Relaxed structures from a DFT study of these cases:
- a 2-atom Pd cluster on β-Si3N4(10-10) with 4.5 NH2 and 4.5 NH per nm²
- a single Pd adatom on β-Si3N4(10-10) with 4.5 NH2 and 4.5 NH per nm²
- a 3-atom Pd cluster on β-Si3N4(10-10) with 4.5 NH2 and 4.5 NH per nm²
- a 4-atom Pd cluster on β-Si3N4(10-10) with 4.5 NH2 and 4.5 NH per nm²
- a 5-atom Pd cluster on β-Si3N4(10-10) with 4.5 NH2 and 4.5 NH per nm²
- a 6-atom Pd cluster on β-Si3N4(10-10) with 4.5 NH2 and 4.5 NH per nm²

They can include metastable forms and reference structures, such as a clean host or a free molecule. Learned potentials proposed many of the starting structures, and made any amorphous part.

A slab (H30N54Pd4Si36, net moment 2 μB), relaxed in rev-vdW-DF2 with the first 48 atoms held:
124
Lattice="11.5584 0 0 -1.5723 11.451 0 0 0 27.6" pbc="T T F"
H 10.956 0.417 2
H 8.768 2.326 2
H 6.58 4.234 2
H 4.391 6.142 2
H 2.203 8.051 2
H 0.014 9.96 2
H 4.838 0.961 3.159
H 2.649 2.87 3.159
H 0.461 4.778 3.159
H 9.831 6.686 3.159
H 7.642 8.595 3.159
H 5.454 10.504 3.159
Si 10.872 0.317 3.477
Si 8.683 2.225 3.477
Si 6.495 4.134 3.477
Si 4.306 6.042 3.477
Si 2.118 7.951 3.477
Si -0.071 9.859 3.477
N 5.232 0.477 3.956
N 9.247 0.663 3.975
N 3.044 2.386 3.956
N 7.058 2.571 3.975
N 0.855 4.294 3.956
N 4.87 4.48 3.975
N 10.225 6.203 3.956
N 2.681 6.388 3.975
N 8.037 8.111 3.956
N 0.493 8.297 3.975
N 5.848 10.02 3.956
N 9.863 10.205 3.975
N 0.355 1.511 4.179
N 9.725 3.42 4.179
N 7.536 5.328 4.179
N 5.348 7.237 4.179
N 3.159 9.145 4.179
N 0.971 11.054 4.179
Si 1.998 1.186 4.629
Si -0.19 3.095 4.629
Si 9.18 5.004 4.629
Si 6.991 6.912 4.629
Si 4.803 8.82 4.629
Si 2.614 10.729 4.629
Si 6.138 1.516 4.997
Si 3.95 3.425 4.997
Si 1.761 5.333 4.997
Si -0.427 7.242 4.997
Si 8.943 9.15 4.997
Si 6.754 11.059 4.997
N 7.254 0.589 5.95
N 5.068 2.508 5.964
N 2.874 4.414 5.958
N 0.687 6.327 5.956
N 10.064 8.242 5.961
N 7.873 10.138 5.954
N 2.099 1.274 6.364
N -0.075 3.191 6.368
N 9.298 5.095 6.373
N 7.114 7.011 6.371
N 4.927 8.939 6.365
N 2.722 10.823 6.361
Si 3.252 0.385 7.324
Si 1.063 2.291 7.329
Si 10.429 4.189 7.333
Si 8.252 6.115 7.334
Si 6.052 8.025 7.323
Si 3.862 9.93 7.33
Si 7.385 0.737 7.678
Si 5.201 2.652 7.709
Si 3.016 4.551 7.693
Si 0.821 6.464 7.687
Si 10.206 8.39 7.697
Si 8.023 10.287 7.681
N 9.032 0.413 8.137
N 6.866 2.328 8.135
N 4.671 4.262 8.161
N 2.462 6.134 8.158
N 0.287 8.043 8.181
N 9.666 9.978 8.176
N 4.156 1.448 8.316
N 1.967 3.355 8.334
N -0.225 5.258 8.346
N 9.175 7.169 8.334
N 6.991 9.073 8.299
N 4.771 10.993 8.325
N 0.146 1.279 8.42
N 9.54 3.172 8.446
N 7.363 5.091 8.443
N 5.144 7.011 8.409
N 2.968 8.902 8.421
N 0.782 10.8 8.4
Si 10.064 1.579 8.871
Si 7.887 3.502 8.87
Si 5.72 5.439 8.871
Si 3.499 7.322 8.867
Si 1.328 9.238 8.889
Si -0.834 11.173 8.88
H 0.171 4.775 9.155
H 9.537 6.714 9.172
H 4.01 1.404 9.34
H 2.163 3.011 9.291
H 7.005 8.877 9.298
H 4.411 11.153 9.268
N 9.805 1.324 10.574
N 7.662 3.327 10.621
N 5.682 5.384 10.642
N 3.332 7.047 10.58
N 1.102 9.169 10.612
N -0.867 11.119 10.642
H 9.278 0.521 10.906
H 8.147 2.478 10.941
H 2.627 6.39 10.913
H 4.855 5.897 10.986
H -0.485 10.23 10.994
H 9.769 11.308 11.036
Pd 5.516 3.286 11.135
H 6.514 5.81 11.062
H 1.262 8.269 11.062
H 1.585 9.911 11.135
Pd 2.032 1.284 11.205
H 8.073 4.097 11.159
H 10.377 1.757 11.298
H 3.507 7.791 11.252
Pd 4.499 1.056 11.952
Pd 3.217 3.276 12.168

A slab (H30N54Pd4Si36, net moment 2 μB), relaxed in PBEsol with the first 48 atoms held:
124
Lattice="11.5584 0 0 -1.5723 11.451 0 0 0 27.6" pbc="T T F"
H 10.956 0.417 2
H 8.768 2.326 2
H 6.58 4.234 2
H 4.391 6.142 2
H 2.203 8.051 2
H 0.014 9.96 2
H 4.838 0.961 3.159
H 2.649 2.87 3.159
H 0.461 4.778 3.159
H 9.831 6.686 3.159
H 7.642 8.595 3.159
H 5.454 10.504 3.159
Si 10.872 0.317 3.477
Si 8.683 2.225 3.477
Si 6.495 4.134 3.477
Si 4.306 6.042 3.477
Si 2.118 7.951 3.477
Si -0.071 9.859 3.477
N 5.232 0.477 3.956
N 9.247 0.663 3.975
N 3.044 2.386 3.956
N 7.058 2.571 3.975
N 0.855 4.294 3.956
N 4.87 4.48 3.975
N 10.225 6.203 3.956
N 2.681 6.388 3.975
N 8.037 8.111 3.956
N 0.493 8.297 3.975
N 5.848 10.02 3.956
N 9.863 10.205 3.975
N 0.355 1.511 4.179
N 9.725 3.42 4.179
N 7.536 5.328 4.179
N 5.348 7.237 4.179
N 3.159 9.145 4.179
N 0.971 11.054 4.179
Si 1.998 1.186 4.629
Si -0.19 3.095 4.629
Si 9.18 5.004 4.629
Si 6.991 6.912 4.629
Si 4.803 8.82 4.629
Si 2.614 10.729 4.629
Si 6.138 1.516 4.997
Si 3.95 3.425 4.997
Si 1.761 5.333 4.997
Si -0.427 7.242 4.997
Si 8.943 9.15 4.997
Si 6.754 11.059 4.997
N 10.071 8.247 5.936
N 7.256 0.605 5.953
N 5.07 2.521 5.966
N 2.889 4.425 5.966
N 0.681 6.311 5.959
N 7.863 10.136 5.957
N 7.074 6.983 6.339
N 2.115 1.266 6.372
N -0.052 3.202 6.378
N 9.325 5.092 6.351
N 4.92 8.919 6.358
N 2.727 10.816 6.368
Si 3.232 0.346 7.336
Si 1.049 2.255 7.329
Si 10.416 4.181 7.337
Si 8.214 6.064 7.262
Si 6.035 7.989 7.305
Si 3.845 9.893 7.322
Si 7.363 0.71 7.686
Si 5.187 2.641 7.709
Si 3.017 4.55 7.705
Si 0.797 6.455 7.694
Si 10.172 8.351 7.672
Si 7.97 10.239 7.69
N 0.262 8.039 8.11
N 8.996 0.363 8.183
N 6.817 2.273 8.194
N 2.427 6.112 8.186
N 9.112 7.144 8.197
N 9.613 9.929 8.164
N 4.131 1.426 8.338
N 1.939 3.344 8.345
N 4.642 4.214 8.253
N 7.323 5.003 8.287
N 5.118 6.952 8.339
N 6.919 9.044 8.339
N 4.747 10.956 8.345
N 0.149 1.219 8.412
N 9.513 3.109 8.357
N -0.223 5.219 8.44
N 2.954 8.862 8.398
N 0.77 10.763 8.432
Si 7.883 3.473 8.85
Si 10.058 1.549 8.858
H 0.463 4.555 8.867
Si 5.752 5.437 8.869
Si 3.508 7.285 8.872
Si 1.318 9.166 8.887
Si -0.867 11.088 8.886
H 4.533 0.946 9.147
H 5.232 10.408 9.064
H 2.335 2.869 9.16
H 8.928 7.086 9.243
H 7.233 8.621 9.231
Pd 10.416 6.099 10.39
N 9.962 1.325 10.581
N 7.681 3.424 10.567
N 5.978 5.596 10.604
N 3.525 7.022 10.589
N 1.206 8.835 10.561
N -1.076 10.807 10.615
Pd 9.568 8.773 10.659
H 9.165 0.799 10.935
H 0.305 8.471 10.935
H 11.38 0.048 10.997
H 7.702 2.509 11.013
H 6.266 4.678 10.99
H 5.098 5.934 11.031
H 2.574 7.06 10.974
H 8.291 4.095 11.068
Pd 7.875 6.65 11.145
H 4.077 7.727 11.088
H 10.146 2.136 11.173
H -0.209 10.788 11.155
H 1.775 9.304 11.263
Pd 9.862 7.182 12.586

A slab (H30N54Pd4Si36, net moment 2 μB), relaxed in rev-vdW-DF2 with the first 48 atoms held:
124
Lattice="11.5584 0 0 -1.5723 11.451 0 0 0 27.6" pbc="T T F"
H 10.956 0.417 2
H 8.768 2.326 2
H 6.58 4.234 2
H 4.391 6.142 2
H 2.203 8.051 2
H 0.014 9.96 2
H 4.838 0.961 3.159
H 2.649 2.87 3.159
H 0.461 4.778 3.159
H 9.831 6.686 3.159
H 7.642 8.595 3.159
H 5.454 10.504 3.159
Si 10.872 0.317 3.477
Si 8.683 2.225 3.477
Si 6.495 4.134 3.477
Si 4.306 6.042 3.477
Si 2.118 7.951 3.477
Si -0.071 9.859 3.477
N 5.232 0.477 3.956
N 9.247 0.663 3.975
N 3.044 2.386 3.956
N 7.058 2.571 3.975
N 0.855 4.294 3.956
N 4.87 4.48 3.975
N 10.225 6.203 3.956
N 2.681 6.388 3.975
N 8.037 8.111 3.956
N 0.493 8.297 3.975
N 5.848 10.02 3.956
N 9.863 10.205 3.975
N 0.355 1.511 4.179
N 9.725 3.42 4.179
N 7.536 5.328 4.179
N 5.348 7.237 4.179
N 3.159 9.145 4.179
N 0.971 11.054 4.179
Si 1.998 1.186 4.629
Si -0.19 3.095 4.629
Si 9.18 5.004 4.629
Si 6.991 6.912 4.629
Si 4.803 8.82 4.629
Si 2.614 10.729 4.629
Si 6.138 1.516 4.997
Si 3.95 3.425 4.997
Si 1.761 5.333 4.997
Si -0.427 7.242 4.997
Si 8.943 9.15 4.997
Si 6.754 11.059 4.997
N 10.068 8.243 5.938
N 7.253 0.6 5.957
N 5.067 2.517 5.969
N 2.887 4.423 5.969
N 0.681 6.314 5.962
N 7.863 10.136 5.959
N 7.075 6.982 6.348
N 2.111 1.264 6.374
N -0.056 3.201 6.381
N 9.322 5.097 6.359
N 4.915 8.913 6.363
N 2.725 10.813 6.371
Si 3.234 0.349 7.341
Si 1.051 2.259 7.337
Si 10.418 4.187 7.344
Si 8.22 6.075 7.283
Si 6.037 7.992 7.317
Si 3.848 9.895 7.331
Si 7.375 0.719 7.691
Si 5.195 2.648 7.712
Si 3.024 4.558 7.71
Si 0.805 6.467 7.699
Si 10.182 8.367 7.672
Si 7.984 10.253 7.694
N 0.271 8.053 8.122
N 9.01 0.379 8.187
N 6.83 2.288 8.186
N 2.438 6.125 8.187
N 9.126 7.159 8.218
N 9.631 9.948 8.16
N 4.131 1.44 8.333
N 1.945 3.352 8.345
N 4.654 4.226 8.252
N 7.338 5.025 8.338
N 6.936 9.051 8.334
N 4.751 10.968 8.338
N 0.157 1.235 8.44
N 9.524 3.127 8.388
N -0.226 5.237 8.438
N 5.131 6.968 8.383
N 2.966 8.876 8.43
N 0.779 10.777 8.453
Si 10.065 1.562 8.884
Si 7.889 3.48 8.873
H 0.425 4.591 8.922
Si 5.754 5.441 8.901
Si 3.512 7.293 8.898
Si 1.325 9.181 8.907
Si -0.86 11.103 8.907
H 4.423 1.036 9.223
H 2.281 2.918 9.207
H 5.115 10.504 9.17
H 8.949 7.115 9.253
H 7.186 8.677 9.261
Pd 10.411 6.085 10.501
N 9.954 1.332 10.607
N 7.655 3.367 10.587
N 5.937 5.559 10.648
N 3.488 7.003 10.614
N 1.205 8.861 10.585
N -1.053 10.817 10.643
Pd 9.502 8.782 10.811
H 9.176 0.779 10.962
H 7.617 2.432 10.986
H 6.211 4.643 11.031
H 2.536 6.999 10.987
H 0.325 8.487 10.977
H 11.435 0.06 11.053
H 8.271 3.975 11.145
H 5.061 5.889 11.073
H 10.135 2.133 11.211
H 4.025 7.687 11.155
H -0.177 10.776 11.166
Pd 7.854 6.638 11.267
H 1.809 9.287 11.282
Pd 9.858 7.156 12.735

A slab (H30N54Pd5Si36, net moment 2 μB), relaxed in r2SCAN+rVV10 with the first 48 atoms held:
125
Lattice="11.5584 0 0 -1.5723 11.451 0 0 0 27.6" pbc="T T F"
H 10.956 0.417 2
H 8.768 2.326 2
H 6.58 4.234 2
H 4.391 6.142 2
H 2.203 8.051 2
H 0.014 9.96 2
H 4.838 0.961 3.159
H 2.649 2.87 3.159
H 0.461 4.778 3.159
H 9.831 6.686 3.159
H 7.642 8.595 3.159
H 5.454 10.504 3.159
Si 10.872 0.317 3.477
Si 8.683 2.225 3.477
Si 6.495 4.134 3.477
Si 4.306 6.042 3.477
Si 2.118 7.951 3.477
Si -0.071 9.859 3.477
N 5.232 0.477 3.956
N 9.247 0.663 3.975
N 3.044 2.386 3.956
N 7.058 2.571 3.975
N 0.855 4.294 3.956
N 4.87 4.48 3.975
N 10.225 6.203 3.956
N 2.681 6.388 3.975
N 8.037 8.111 3.956
N 0.493 8.297 3.975
N 5.848 10.02 3.956
N 9.863 10.205 3.975
N 0.355 1.511 4.179
N 9.725 3.42 4.179
N 7.536 5.328 4.179
N 5.348 7.237 4.179
N 3.159 9.145 4.179
N 0.971 11.054 4.179
Si 1.998 1.186 4.629
Si -0.19 3.095 4.629
Si 9.18 5.004 4.629
Si 6.991 6.912 4.629
Si 4.803 8.82 4.629
Si 2.614 10.729 4.629
Si 6.138 1.516 4.997
Si 3.95 3.425 4.997
Si 1.761 5.333 4.997
Si -0.427 7.242 4.997
Si 8.943 9.15 4.997
Si 6.754 11.059 4.997
N 7.245 0.589 5.946
N 5.072 2.52 5.937
N 2.875 4.412 5.947
N 7.863 10.138 5.947
N 0.687 6.325 5.954
N 10.06 8.233 5.953
N 2.113 1.281 6.355
N -0.079 3.176 6.356
N 9.299 5.087 6.356
N 7.11 6.995 6.359
N 4.922 8.907 6.357
N 2.729 10.803 6.359
Si 3.21 0.338 7.291
Si 1.039 2.258 7.315
Si 10.414 4.163 7.312
Si 8.235 6.078 7.311
Si 6.045 7.991 7.31
Si 3.854 9.885 7.313
Si 7.386 0.729 7.667
Si 5.196 2.654 7.659
Si 3.004 4.541 7.67
Si 0.809 6.451 7.684
Si 10.185 8.369 7.685
Si 7.991 10.276 7.675
N 6.822 2.304 8.126
N 4.65 4.226 8.143
N 9.01 0.404 8.154
N 2.448 6.106 8.159
N 0.266 8.026 8.187
N 9.62 9.943 8.151
N 4.196 1.375 8.291
N 1.98 3.319 8.278
N -0.235 5.237 8.295
N 9.134 7.157 8.298
N 6.936 9.073 8.293
N 0.745 10.755 8.342
N 4.739 10.988 8.296
N 0.15 1.233 8.383
N 9.524 3.143 8.398
N 7.342 5.038 8.382
N 5.137 6.96 8.377
N 2.966 8.86 8.397
H 4.873 0.724 8.723
Si 5.714 5.398 8.835
Si 10.084 1.562 8.875
Si 7.887 3.453 8.851
Si 3.497 7.284 8.851
Si 1.336 9.225 8.873
Si -0.869 11.107 8.867
H -0.058 4.92 9.238
H 9.371 6.799 9.212
H 7.145 8.744 9.224
H 2.018 3.122 9.281
H 4.88 10.704 9.258
Pd 3.498 1.754 10.315
N 7.757 3.173 10.54
N 10.052 1.306 10.574
N 5.7 5.363 10.615
N 3.29 7.103 10.554
N 1.307 9.163 10.626
N -0.909 10.826 10.558
H 6.815 3.057 10.945
H 9.174 1.549 11.015
H 6.642 5.248 10.971
H 3.147 6.184 10.956
H 5.322 6.228 10.984
H 1.71 8.291 10.959
H 0.351 9.28 10.964
H 9.739 10.987 10.972
H 10.825 1.695 11.099
H -0.198 11.339 11.09
H 8.369 3.644 11.192
H 3.727 7.736 11.211
Pd 2.2 10.935 11.501
Pd 4.602 3.75 11.595
Pd 5.664 1.311 11.896
Pd 3.4 1.8 12.851

A slab (H30N54Pd5Si36, net moment 2 μB), relaxed in r2SCAN+rVV10 with the first 48 atoms held:
125
Lattice="11.5584 0 0 -1.5723 11.451 0 0 0 27.6" pbc="T T F"
H 10.956 0.417 2
H 8.768 2.326 2
H 6.58 4.234 2
H 4.391 6.142 2
H 2.203 8.051 2
H 0.014 9.96 2
H 4.838 0.961 3.159
H 2.649 2.87 3.159
H 0.461 4.778 3.159
H 9.831 6.686 3.159
H 7.642 8.595 3.159
H 5.454 10.504 3.159
Si 10.872 0.317 3.477
Si 8.683 2.225 3.477
Si 6.495 4.134 3.477
Si 4.306 6.042 3.477
Si 2.118 7.951 3.477
Si -0.071 9.859 3.477
N 5.232 0.477 3.956
N 9.247 0.663 3.975
N 3.044 2.386 3.956
N 7.058 2.571 3.975
N 0.855 4.294 3.956
N 4.87 4.48 3.975
N 10.225 6.203 3.956
N 2.681 6.388 3.975
N 8.037 8.111 3.956
N 0.493 8.297 3.975
N 5.848 10.02 3.956
N 9.863 10.205 3.975
N 0.355 1.511 4.179
N 9.725 3.42 4.179
N 7.536 5.328 4.179
N 5.348 7.237 4.179
N 3.159 9.145 4.179
N 0.971 11.054 4.179
Si 1.998 1.186 4.629
Si -0.19 3.095 4.629
Si 9.18 5.004 4.629
Si 6.991 6.912 4.629
Si 4.803 8.82 4.629
Si 2.614 10.729 4.629
Si 6.138 1.516 4.997
Si 3.95 3.425 4.997
Si 1.761 5.333 4.997
Si -0.427 7.242 4.997
Si 8.943 9.15 4.997
Si 6.754 11.059 4.997
N 7.256 0.599 5.95
N 5.062 2.503 5.949
N 2.865 4.419 5.944
N 0.694 6.332 5.949
N 10.059 8.226 5.946
N 7.873 10.129 5.942
N 4.921 8.912 6.348
N 2.721 10.828 6.346
N 2.111 1.278 6.358
N -0.072 3.183 6.364
N 9.298 5.098 6.367
N 7.11 7.019 6.359
Si 3.25 0.376 7.308
Si 1.054 2.269 7.314
Si 10.429 4.186 7.317
Si 8.23 6.1 7.311
Si 6.054 8.019 7.311
Si 3.865 9.927 7.286
Si 7.383 0.736 7.687
Si 5.202 2.637 7.684
Si 2.988 4.546 7.664
Si 0.815 6.463 7.674
Si 10.191 8.363 7.667
Si 7.993 10.264 7.666
N 9.042 0.397 8.113
N 6.871 2.354 8.12
N 4.629 4.232 8.082
N 9.639 9.936 8.14
N 2.447 6.121 8.195
N 0.269 8.04 8.15
N 4.151 1.438 8.297
N 1.956 3.338 8.32
N -0.203 5.24 8.306
N 9.162 7.152 8.275
N 2.927 8.85 8.27
N 6.954 9.073 8.308
N 4.762 10.985 8.273
N 0.16 1.243 8.4
N 9.544 3.153 8.404
N 7.318 5.083 8.39
N 5.15 6.974 8.381
N 0.764 10.802 8.381
Si 10.067 1.568 8.825
Si 5.676 5.381 8.793
Si 3.523 7.332 8.806
Si 1.336 9.236 8.804
Si -0.875 11.112 8.834
Si 7.909 3.517 8.868
H 2.364 2.868 9.121
H 0.189 4.766 9.109
H 6.555 9.28 9.226
H 4.346 1.142 9.257
H 9.072 7.054 9.275
H 4.702 10.871 9.296
N 5.455 5.003 10.509
N -1.038 10.879 10.541
N 9.855 1.364 10.565
N 8.086 3.592 10.621
N 3.523 7.37 10.563
N 1.309 9.162 10.561
H 4.476 5.048 10.781
H 10.179 0.451 10.859
Pd 5.36 2.737 10.915
H 9.013 3.87 10.923
H 0.601 9.809 10.904
H 9.883 10.201 10.928
Pd 7.693 1.49 11.038
H 4.425 7.246 10.999
H 1.096 8.257 10.964
H 10.351 2.036 11.142
H 2.818 6.891 11.107
Pd 3.409 9.665 11.095
H 0.873 0.084 11.228
H 7.375 4.055 11.171
H 5.971 5.559 11.185
Pd 5.777 10.468 11.536
Pd 5.352 0.503 12.09

A slab (H30N54Pd5Si36, net moment 2 μB), relaxed in r2SCAN+rVV10 with the first 48 atoms held:
125
Lattice="11.5584 0 0 -1.5723 11.451 0 0 0 27.6" pbc="T T F"
H 10.956 0.417 2
H 8.768 2.326 2
H 6.58 4.234 2
H 4.391 6.142 2
H 2.203 8.051 2
H 0.014 9.96 2
H 4.838 0.961 3.159
H 2.649 2.87 3.159
H 0.461 4.778 3.159
H 9.831 6.686 3.159
H 7.642 8.595 3.159
H 5.454 10.504 3.159
Si 10.872 0.317 3.477
Si 8.683 2.225 3.477
Si 6.495 4.134 3.477
Si 4.306 6.042 3.477
Si 2.118 7.951 3.477
Si -0.071 9.859 3.477
N 5.232 0.477 3.956
N 9.247 0.663 3.975
N 3.044 2.386 3.956
N 7.058 2.571 3.975
N 0.855 4.294 3.956
N 4.87 4.48 3.975
N 10.225 6.203 3.956
N 2.681 6.388 3.975
N 8.037 8.111 3.956
N 0.493 8.297 3.975
N 5.848 10.02 3.956
N 9.863 10.205 3.975
N 0.355 1.511 4.179
N 9.725 3.42 4.179
N 7.536 5.328 4.179
N 5.348 7.237 4.179
N 3.159 9.145 4.179
N 0.971 11.054 4.179
Si 1.998 1.186 4.629
Si -0.19 3.095 4.629
Si 9.18 5.004 4.629
Si 6.991 6.912 4.629
Si 4.803 8.82 4.629
Si 2.614 10.729 4.629
Si 6.138 1.516 4.997
Si 3.95 3.425 4.997
Si 1.761 5.333 4.997
Si -0.427 7.242 4.997
Si 8.943 9.15 4.997
Si 6.754 11.059 4.997
N 7.249 0.593 5.941
N 5.064 2.513 5.942
N 2.879 4.414 5.944
N 0.684 6.322 5.947
N 10.059 8.233 5.947
N 7.865 10.142 5.946
N 2.108 1.267 6.363
N -0.084 3.166 6.36
N 9.307 5.09 6.356
N 7.116 7.004 6.358
N 4.925 8.917 6.355
N 2.728 10.819 6.368
Si 3.212 0.348 7.318
Si 1.039 2.257 7.321
Si 10.413 4.161 7.314
Si 8.239 6.081 7.304
Si 6.042 7.995 7.304
Si 3.845 9.884 7.308
Si 7.388 0.728 7.659
Si 5.19 2.649 7.668
Si 3.002 4.532 7.673
Si 0.809 6.439 7.675
Si 10.188 8.359 7.675
Si 7.994 10.273 7.672
N 6.821 2.298 8.111
N 4.654 4.227 8.147
N 2.446 6.101 8.136
N 9.63 9.937 8.13
N 9.01 0.4 8.151
N 0.266 8.015 8.162
N 4.218 1.363 8.341
N 1.994 3.299 8.276
N 7.334 5.031 8.347
N -0.234 5.23 8.305
N 5.117 6.962 8.341
N 9.135 7.153 8.307
N 6.939 9.069 8.303
N 4.746 10.978 8.302
N 0.135 1.229 8.388
N 9.508 3.142 8.39
N 2.948 8.862 8.379
N 0.742 10.764 8.375
H 4.928 0.688 8.688
Si 7.871 3.455 8.838
Si 5.716 5.417 8.816
Si 3.479 7.286 8.84
Si 10.07 1.571 8.88
Si 1.308 9.208 8.873
Si -0.88 11.118 8.859
H 0.059 4.831 9.189
H 9.481 6.716 9.152
H 7.264 8.647 9.164
H 5.068 10.566 9.169
H 2.169 3.004 9.254
Pd 3.814 1.791 10.473
N 7.691 3.175 10.522
N 3.244 7.107 10.532
N 10.031 1.335 10.579
N 5.774 5.499 10.589
N 1.104 9.161 10.579
N -1.067 10.905 10.594
H 6.768 2.955 10.895
H 6.7 5.279 10.937
H 3.212 6.165 10.928
H 5.498 6.415 10.922
H -0.726 9.985 10.877
H 9.522 11.061 10.867
H 9.154 1.576 11.022
H 1.462 8.323 11.02
H 10.819 1.72 11.1
H 1.437 9.988 11.073
H 8.268 3.636 11.211
H 3.647 7.761 11.19
Pd 1.897 3.479 11.508
Pd 4.49 4.077 11.531
Pd 1.7 0.847 11.649
Pd 3.452 2.191 12.987

A slab (H30N54Pd5Si36, net moment 2 μB), relaxed in r2SCAN+rVV10 with the first 48 atoms held:
125
Lattice="11.5584 0 0 -1.5723 11.451 0 0 0 27.6" pbc="T T F"
H 10.956 0.417 2
H 8.768 2.326 2
H 6.58 4.234 2
H 4.391 6.142 2
H 2.203 8.051 2
H 0.014 9.96 2
H 4.838 0.961 3.159
H 2.649 2.87 3.159
H 0.461 4.778 3.159
H 9.831 6.686 3.159
H 7.642 8.595 3.159
H 5.454 10.504 3.159
Si 10.872 0.317 3.477
Si 8.683 2.225 3.477
Si 6.495 4.134 3.477
Si 4.306 6.042 3.477
Si 2.118 7.951 3.477
Si -0.071 9.859 3.477
N 5.232 0.477 3.956
N 9.247 0.663 3.975
N 3.044 2.386 3.956
N 7.058 2.571 3.975
N 0.855 4.294 3.956
N 4.87 4.48 3.975
N 10.225 6.203 3.956
N 2.681 6.388 3.975
N 8.037 8.111 3.956
N 0.493 8.297 3.975
N 5.848 10.02 3.956
N 9.863 10.205 3.975
N 0.355 1.511 4.179
N 9.725 3.42 4.179
N 7.536 5.328 4.179
N 5.348 7.237 4.179
N 3.159 9.145 4.179
N 0.971 11.054 4.179
Si 1.998 1.186 4.629
Si -0.19 3.095 4.629
Si 9.18 5.004 4.629
Si 6.991 6.912 4.629
Si 4.803 8.82 4.629
Si 2.614 10.729 4.629
Si 6.138 1.516 4.997
Si 3.95 3.425 4.997
Si 1.761 5.333 4.997
Si -0.427 7.242 4.997
Si 8.943 9.15 4.997
Si 6.754 11.059 4.997
N 7.246 0.594 5.942
N 5.063 2.51 5.945
N 2.877 4.42 5.949
N 0.684 6.315 5.938
N 10.056 8.233 5.933
N 7.877 10.146 5.942
N 2.115 1.271 6.364
N -0.072 3.178 6.365
N 9.304 5.104 6.368
N 7.115 7.005 6.363
N 4.9 8.892 6.353
N 2.742 10.819 6.357
Si 3.244 0.351 7.308
Si 1.058 2.272 7.317
Si 10.415 4.168 7.311
Si 8.224 6.092 7.322
Si 6.038 7.996 7.308
Si 3.854 9.894 7.314
Si 7.375 0.714 7.665
Si 5.184 2.639 7.671
Si 3.014 4.558 7.676
Si 0.826 6.451 7.656
Si 10.194 8.378 7.65
Si 7.998 10.274 7.677
N 9.02 0.415 8.114
N 6.818 2.288 8.14
N 0.265 8.025 8.089
N 9.669 9.963 8.102
N 4.649 4.22 8.156
N 2.449 6.132 8.152
N 6.965 9.06 8.25
N 4.139 1.431 8.307
N 1.963 3.349 8.305
N -0.235 5.251 8.306
N 9.202 7.124 8.346
N 4.763 10.962 8.309
N 0.16 1.25 8.408
N 9.514 3.146 8.386
N 7.334 5.038 8.373
N 5.136 6.96 8.366
N 2.95 8.873 8.388
N 0.783 10.757 8.366
Si 10.072 1.564 8.838
Si 7.868 3.464 8.835
H 9.857 6.475 8.804
Si 1.311 9.175 8.828
Si -0.846 11.125 8.84
Si 5.716 5.414 8.858
Si 3.517 7.303 8.869
H 4.505 0.974 9.134
H 2.301 2.919 9.155
H 0.114 4.817 9.152
H 5.075 10.561 9.193
H 6.907 8.954 9.283
Pd 8.743 8.036 10.361
N 7.693 3.219 10.532
N 1.082 8.85 10.501
N 9.952 1.341 10.574
N 5.622 5.291 10.606
N 3.503 7.063 10.57
N -0.895 11.075 10.594
H 0.274 8.329 10.822
H 9.068 1.71 10.915
H 7.031 2.558 10.906
H 5.953 4.395 10.94
H 4.664 5.467 10.915
H 0.959 0.5 11.02
H 2.625 7.265 11.026
H -0.313 10.339 10.978
H 10.675 1.823 11.099
H 4.277 7.52 11.063
Pd 8.53 10.625 11.062
H 8.019 3.888 11.216
H 1.621 9.258 11.247
Pd 6.252 9.529 11.388
Pd 6.764 6.868 11.541
Pd 8.197 8.62 12.771
